compound; system; functional; remark; energy relative to the polar orthorhombic Pca2_1 film [meV per formula unit]
silicon-doped ZrO2, monoclinic P21/c polymorph, 6.25% cation-site doping; clamped to the polar phase's (001) plane at -2% biaxial strain, in its own lowest orientation, one quasi-random Zr30Si2O64 cell; HSE06 on r2SCAN+rVV10 geometries; "not checked against measurements; the monoclinic phase is strongly distorted"; -54.0
Pca2₁ Hf0.5Zr0.5O2 with 6.25% Al on cation sites, compensated by vacancies on 1.56% of O sites; clamped to the polar phase's (001) plane at +2% biaxial strain, in its own lowest orientation, one quasi-random Hf15Zr15Al2O63 cell; r2SCAN+rVV10; not checked against measurements; -12.9
P42/nmc tetragonal ZrO2, Sr on 3.12% of cation sites, compensating O vacancies on 1.56% of O sites; clamped to the polar phase's (111) plane at -2% biaxial strain, in its own lowest orientation, one quasi-random Zr31SrO63 cell; DFT-r2SCAN; "the same calculation in r2SCAN+rVV10 missed its lab check; the tetragonal cell has distorted in this method"; -4.8
P21/c Hf0.5Zr0.5O2 with 6.25% of the cations replaced by La, charge-balanced by O vacancies at 1.56% site concentration; clamped to the polar phase's (001) plane at +3% biaxial strain, in its own lowest orientation, one quasi-random Hf15Zr15La2O63 cell; DFT-PBEsol; not checked against measurements; -84.5
t-phase ZrO2 (space group P42/nmc) with 6.25 cation% Ti; clamped to the polar phase's (111) plane at -2% biaxial strain, in its own lowest orientation, one quasi-random Zr30Ti2O64 cell; DFT-r2SCAN; the same calculation in r2SCAN+rVV10 missed its lab check; -4.4
antipolar Pbca-Hf0.5Zr0.5O2 with 6.25% of the host cations replaced by cerium; clamped to the polar phase's (111) plane at 0% biaxial strain, in its own lowest orientation, one quasi-random Hf15Zr15Ce2O64 cell; DFT-r2SCAN; not checked against measurements; -8.2
P21/c HfO2 with 3.12% of the cations replaced by Sr, charge-balanced by O vacancies at 1.56% site concentration; clamped to the polar phase's (111) plane at -2% biaxial strain, in its own lowest orientation, one quasi-random Hf31SrO63 cell; DFT-r2SCAN; "not checked against measurements; the monoclinic phase is strongly distorted"; 4.5
antipolar orthorhombic (Pbca) ZrO2 with Gd on 6.25% of the cation sites and compensating vacancies on 1.56% of the O sites; clamped to the polar phase's (001) plane at 0% biaxial strain, in its own lowest orientation, one quasi-random Zr30Gd2O63 cell; HSE06 on r2SCAN+rVV10 geometries; not checked against measurements; 1.2
polar orthorhombic (Pca21) Hf0.5Zr0.5O2 with Ga on 6.25% of the cation sites and compensating vacancies on 1.56% of the O sites; clamped to the polar phase's (001) plane at 0% biaxial strain, in its own lowest orientation, one quasi-random Hf15Zr15Ga2O63 cell; DFT (LDA); not checked against measurements; 0.0
nonpolar orthorhombic Pbcn polymorph of HfO2 at an Ti cation fraction of 6.25%; clamped to the polar phase's (111) plane at +1% biaxial strain, in its own lowest orientation, one quasi-random Hf30Ti2O64 cell; HSE06 on r2SCAN+rVV10 geometries; not checked against measurements; 11.0
cerium-doped ZrO2, monoclinic P21/c polymorph, 6.25% cation-site doping; clamped to the polar phase's (001) plane at 0% biaxial strain, in its own lowest orientation, one quasi-random Zr30Ce2O64 cell; DFT-r2SCAN; not checked against measurements; -29.8
antipolar Pbca phase of HfO2; clamped to the polar phase's (111) plane at +1% biaxial strain, in its own lowest orientation; DFT-PBEsol; not checked against measurements; -12.0
tetragonal (P42/nmc) ZrO2 with Ge on 6.25% of the cation sites; clamped to the polar phase's (111) plane at -2% biaxial strain, in its own lowest orientation, one quasi-random Zr30Ge2O64 cell; DFT-r2SCAN; the same calculation in r2SCAN+rVV10 missed its lab check; -40.7
Pca2₁ ZrO2 with 6.25% Y on cation sites, compensated by vacancies on 1.56% of O sites; clamped to the polar phase's (001) plane at +1% biaxial strain, in its own lowest orientation, one quasi-random Zr30Y2O63 cell; DFT-PBEsol; not checked against measurements; -4.9
antipolar Pbca-HfO2 with 6.25% of the host cations replaced by cerium; clamped to the polar phase's (111) plane at -1% biaxial strain, in its own lowest orientation, one quasi-random Hf30Ce2O64 cell; DFT-r2SCAN; not checked against measurements; -12.1
antipolar Pbca phase of ZrO2; clamped to the polar phase's (001) plane at +3% biaxial strain, in its own lowest orientation; DFT-r2SCAN; not checked against measurements; -12.2
monoclinic (P21/c) Hf0.5Zr0.5O2; clamped to the polar phase's (111) plane at +3% biaxial strain, in its own lowest orientation, one quasi-random Hf16Zr16O64 cell; r2SCAN+rVV10; not checked against measurements; -50.7
P42/nmc tetragonal HfO2, Mg on 3.12% of cation sites, compensating O vacancies on 1.56% of O sites; clamped to the polar phase's (111) plane at -2% biaxial strain, in its own lowest orientation, one quasi-random Hf31MgO63 cell; r2SCAN+rVV10; "this method missed its lab check; the tetragonal cell is distorted, and is tetragonal only on average"; 38.4
Ba-doped antipolar orthorhombic Pbca HfO2 with 3.12% Ba on the cation sites and 1.56% charge-compensating O vacancies on the O sites; clamped to the polar phase's (111) plane at -2% biaxial strain, in its own lowest orientation, one quasi-random Hf31BaO63 cell; DFT (LDA); not checked against measurements; -30.2
Pca2₁ ZrO2 with 6.25% Sc on cation sites, compensated by vacancies on 1.56% of O sites; clamped to the polar phase's (001) plane at +1% biaxial strain, in its own lowest orientation, one quasi-random Zr30Sc2O63 cell; HSE06 on r2SCAN+rVV10 geometries; not checked against measurements; -5.8
titanium-doped Hf0.5Zr0.5O2, monoclinic P21/c polymorph, 6.25% cation-site doping; clamped to the polar phase's (111) plane at +1% biaxial strain, in its own lowest orientation, one quasi-random Hf15Zr15Ti2O64 cell; DFT-PBEsol; not checked against measurements; 12.2
P42/nmc tetragonal ZrO2, Ca on 3.12% of cation sites, compensating O vacancies on 1.56% of O sites; clamped to the polar phase's (111) plane at +3% biaxial strain, in its own lowest orientation, one quasi-random Zr31CaO63 cell; DFT (LDA); "the same calculation in r2SCAN+rVV10 missed its lab check; the tetragonal cell is distorted, and is tetragonal only on average"; -8.1
Pca2₁ Hf0.5Zr0.5O2 with 6.25% Gd on cation sites, compensated by vacancies on 1.56% of O sites; clamped to the polar phase's (111) plane at -2% biaxial strain, in its own lowest orientation, one quasi-random Hf15Zr15Gd2O63 cell; DFT (LDA); not checked against measurements; -0.6
Pca2₁ Hf0.5Zr0.5O2 with 3.12% Ca on cation sites, compensated by vacancies on 1.56% of O sites; clamped to the polar phase's (111) plane at +3% biaxial strain, in its own lowest orientation, one quasi-random Zr16Hf15CaO63 cell; DFT-r2SCAN; not checked against measurements; 0.0